ZrTiO4 (Pmn21), (100) surface, 7.8 Å film
functional: GGA-PBEsol
avg. NN distance r_NN: 1.851 Å
height difference between the highest and lowest nuclei in the film: 6.215 Å
shortest nearest-neighbor distance: 1.795 Å

CrB-type HfNi (001) surface, 10.2 Å thick
functional: GGA-PBE
avg. NN distance r_NN: 2.585 Å
height difference between the highest and lowest nuclei in the film: 8.025 Å
shortest nearest-neighbor distance: 2.550 Å

platinum nickel germanide PtNiGe2 (Pmc2_1, No. 26), (010) facet, 11.9 Å thick
functional: GGA-PBEsol
avg. NN distance r_NN: 2.392 Å
height difference between the highest and lowest nuclei in the film: 10.49 Å
shortest nearest-neighbor distance: 2.361 Å

indium aluminum antimonide In2AlSb3 (I-4m2, No. 119), (100) facet, 4.5 Å thick
functional: r²SCAN
avg. NN distance r_NN: 2.717 Å
height difference between the highest and lowest nuclei in the film: 3.359 Å
shortest nearest-neighbor distance: 2.622 Å

tantalum niobium phosphide TaNbP4 (Cm, No. 8), (010) facet, 6.5 Å thick
functional: GGA-PBEsol
avg. NN distance r_NN: 2.377 Å
height difference between the highest and lowest nuclei in the film: 4.906 Å
shortest nearest-neighbor distance: 2.171 Å

SnPtS2Se2 (Pm), sheet, 2 layers
functional: r²SCAN+rVV10
avg. NN distance r_NN: 2.473 Å
distance between the outermost atomic planes: 8.646 Å
average spacing between neighboring layers: 5.738 Å

tin hafnium oxide SnHfO3 (R-3, No. 148), two-dimensional structure, number of layers: 2
functional: r²SCAN+rVV10
avg. NN distance r_NN: 2.087 Å
distance between the outermost atomic planes: 11.25 Å
average spacing between neighboring layers: 6.837 Å

calcium magnesium silicide CaMgSi (Pnma, No. 62), (010) facet, 4.4 Å thick
functional: GGA-PBEsol
avg. NN distance r_NN: 2.712 Å
height difference between the highest and lowest nuclei in the film: 2.192 Å
shortest nearest-neighbor distance: 2.627 Å